hcp thallium, +1% (0001) biaxial strain by DFT-PBEsol (remark: doubtful: the k-mesh, or the interpolation on it, may be too coarse; without LO-TO splitting) -> highest phonon wavenumber at q = 0 (without LO–TO splitting) 87 cm^-1